Simulation summary

ordered CsBa₀.₂₅Sr₀.₇₅Bi (I-42m, tetragonal), +1.6% biaxial strain parallel to (001), zero out-of-plane strain; HSE06; calculated minimum direct band gap 1.175 eV; strain-induced change in total energy 2.385 meV per atom; mean in-plane stress σ_∥ (positive = tensile) 0.443 GPa
AlB₂PAs₂ (Imm2, orthorhombic), pressurized to 15 GPa; r2SCAN50; calculated minimum direct band gap 4.104 eV
YScF₆ (Fm-3m, cubic), keeping the YGaF₆ lattice; RS-DDH; calculated minimum direct band gap 12.59 eV
Ba3Ga2O6 (I4/mmm); DSH; calculated minimum direct band gap 4.373 eV
MoO₂I₂ (C2/c, monoclinic); HSE06 (remark: doubtful); calculated minimum direct band gap 0.295 eV
RbK₂InCl₄ (P2/m, monoclinic), under biaxial strain of +1.5% in the (001) plane; HSE06; calculated minimum direct band gap 4.421 eV
Ruddlesden-Popper Ba₂ZrO₄ (I4/mmm, tetragonal), -1% [100] uniaxial strain; HSE06; calculated minimum direct band gap 4.801 eV
ordered CdSe₀.₂₅Te₀.₇₅ (Pmm2, orthorhombic); N12; calculated minimum direct band gap 0.510 eV
ordered YTa₀.₅Nb₀.₅Se₄ (C2, monoclinic); HSE06; calculated minimum direct band gap 0.774 eV
PbCdS2 (R-3m); r2SCAN+rVV10+SOC; calculated minimum direct band gap 1.269 eV
MgCd₂Te₃ (Cmc2₁, orthorhombic), -2.25% [001] uniaxial strain, lateral dimensions fixed; r2SCAN; calculated minimum direct band gap 1.921 eV
In₂AlSb₃ (P3m1, trigonal); HSE06; calculated minimum direct band gap 0.792 eV